DFT (r2SCAN) predicts that a Mo atom occupying a Nb lattice site in NbO<sub>4</sub>Sc in No. 30 (1 out of 4) has a lattice constant a of 5.084 Å, a lattice constant b of 4.808 Å, a lattice constant c of 5.704 Å, a mean distance from the doped site to its 4 nearest neighbours of 1.894 Å and a change in volume per atom of -0.512 %.

DFT (r2SCAN) predicts that a free-standing 2D crystal of AlTe has a computed band gap of 2.21 eV.

hybrid DFT (HSE06) predicts that Ag<sub>3</sub>As<sub>2</sub>CsRb<sub>2</sub> in No. 166 has a volume of 31.9 Å³ per atom.

DFT (r2SCAN) predicts that Zr substituting for Pt in L12 TiPt3 in Pm-3m (8.33% Zr) has a density of states within about 0.4 eV of the Fermi level of 0.703 states/eV per atom.